Computed values

Calculations on ZrSc₃N₄ in Pm3̄m with PET-MAD-S 1.6 (machine-learned potential) yield a shear modulus (Hill average) of 173.8 GPa, a Young's modulus (Hill average) of 409.2 GPa, an elastic constant C11 of 455.3 GPa, an elastic constant C12 of 89.03 GPa, an elastic constant C44 of 167.9 GPa and a Poisson's ratio (Hill average) of 0.177.
Calculations on Nb₂PtPd₃ in Pmm2 with PET-OMAD-S (machine-learned potential) yield a shear modulus (Hill average) of 86.41 GPa, a Young's modulus (Hill average) of 228.2 GPa, a Poisson's ratio (Hill average) of 0.321, a longitudinal speed of sound in a polycrystal of 5.088 km/s, a transverse speed of sound in a polycrystal of 2.614 km/s and an elastic Debye temperature of 350.9 K.
Calculations on Li₂BaSnSTeSe₂ in Cm with MACE-MPA-0 (machine-learned potential) yield a shear modulus (Hill average) of 14.04 GPa, a Young's modulus (Hill average) of 35.98 GPa, a Poisson's ratio (Hill average) of 0.281, a longitudinal speed of sound in a polycrystal of 3.295 km/s, a transverse speed of sound in a polycrystal of 1.817 km/s and an elastic Debye temperature of 197.0 K.
With MACE-MPA-0 (machine-learned potential), we obtain for La₂Rh₄PdBi₃ in P4̄m2 a shear modulus (Hill average) of 19.76 GPa, a Young's modulus (Hill average) of 55.21 GPa, an elastic constant C11 of 106.1 GPa, an elastic constant C12 of 82.13 GPa, an elastic constant C13 of 77.29 GPa and an elastic constant C33 of 119.2 GPa.
With PET-OMat-S (machine-learned potential), we obtain for ScSb in P63/mmc a shear modulus (Hill average) of 33.99 GPa, a Young's modulus (Hill average) of 86.61 GPa, an elastic constant C11 of 87.64 GPa, an elastic constant C12 of 45.10 GPa, an elastic constant C13 of 48.28 GPa and an elastic constant C33 of 124.5 GPa.
Calculations on ScGa₃C₃ in P6₃/mmc with PET-OMat-S (machine-learned potential) yield a shear modulus (Hill average) of 111.4 GPa, a Young's modulus (Hill average) of 265.4 GPa, an elastic constant C11 of 347.8 GPa, an elastic constant C12 of 92.54 GPa, an elastic constant C13 of 55.12 GPa and an elastic constant C33 of 227.0 GPa.
Calculations on Ga4NP2As in Pm with PET-OMAD-S (machine-learned potential) yield a shear modulus (Hill average) of 48.01 GPa, a Young's modulus (Hill average) of 121.7 GPa, a Poisson's ratio (Hill average) of 0.267, a Vickers hardness (empirical estimate) of 7.249 GPa, a longitudinal speed of sound in a polycrystal of 5.546 km/s and a transverse speed of sound in a polycrystal of 3.125 km/s.
Calculations on CdSn₃Se₄ in R3̄m (R3m order with 25% unlike pairs) with MACE-MPA-0 (machine-learned potential) yield a shear modulus (Hill average) of 16.85 GPa, a Young's modulus (Hill average) of 45.37 GPa, an elastic constant C11 of 68.92 GPa, an elastic constant C12 of 37.48 GPa, an elastic constant C13 of 40.66 GPa and an elastic constant C33 of 67.26 GPa.
With PET-OMat-S (machine-learned potential), we obtain for Nb₅WCo₄ in P4/mmm (on the lattice of Nb5WMo4) a shear modulus (Hill average) of 45.16 GPa, a Young's modulus (Hill average) of 124.0 GPa, an elastic constant C11 of 224.0 GPa, an elastic constant C12 of 132.8 GPa, an elastic constant C13 of 137.2 GPa and an elastic constant C33 of 201.5 GPa.
Calculations on Mn₃Co₄Ge in Cmcm with PET-OMat-S (machine-learned potential) yield a shear modulus (Hill average) of 96.73 GPa, a Young's modulus (Hill average) of 252.4 GPa, a highest zone-centre vibration of the computed cell of 301.0 cm⁻¹, an energy relative to the I4/mmm order of 4.491 meV/atom, a Poisson's ratio (Hill average) of 0.305 and a longitudinal speed of sound in a polycrystal of 6.374 km/s.
Calculations on Ni9ZnSn2 in P4/mmm with PET-OMat-S (machine-learned potential) yield a shear modulus (Hill average) of 69.97 GPa, a Young's modulus (Hill average) of 184.2 GPa, an elastic constant C11 of 229.3 GPa, an elastic constant C12 of 132.4 GPa, an elastic constant C13 of 140.6 GPa and an elastic constant C33 of 220.5 GPa.
With PET-OMat-S (machine-learned potential), we obtain for IrCoZnGa in F4̄3m a shear modulus (Hill average) of 74.68 GPa, a Young's modulus (Hill average) of 197.6 GPa, an elastic constant C11 of 254.6 GPa, an elastic constant C12 of 151.7 GPa, an elastic constant C44 of 95.85 GPa and a Poisson's ratio (Hill average) of 0.323.
Calculations on MnCo₂Tl₃ in P4/mmm with MACE-MPA-0 (machine-learned potential) yield a shear modulus (Hill average) of 19.32 GPa, a Young's modulus (Hill average) of 53.86 GPa, an elastic constant C11 of 100.5 GPa, an elastic constant C12 of 75.77 GPa, an elastic constant C13 of 78.16 GPa and an elastic constant C33 of 95.19 GPa.
Calculations on Sr₃ZnO₄ in Pm3̄m with PBEsol+U yield a shear modulus (Hill average) of 59.96 GPa, a Young's modulus (Hill average) of 150.3 GPa, an elastic constant C11 of 195.8 GPa, an elastic constant C12 of 54.56 GPa, an elastic constant C44 of 53.76 GPa and a Poisson's ratio (Hill average) of 0.254.
Calculations on MgPd6Al in P4/mmm with PET-OMAD-S (machine-learned potential) yield a shear modulus (Hill average) of 41.09 GPa, a Young's modulus (Hill average) of 113.2 GPa, an elastic constant C11 of 173.1 GPa, an elastic constant C12 of 139.8 GPa, an elastic constant C13 of 145.0 GPa and an elastic constant C33 of 177.4 GPa.
Calculations on Ti₃ZnN₂ in P6₃/mmc with PET-MAD-S 1.6 (machine-learned potential) yield a shear modulus (Hill average) of 96.62 GPa, a Young's modulus (Hill average) of 241.5 GPa, an elastic constant C11 of 325.5 GPa, an elastic constant C12 of 96.93 GPa, an elastic constant C13 of 104.9 GPa and an elastic constant C33 of 209.7 GPa.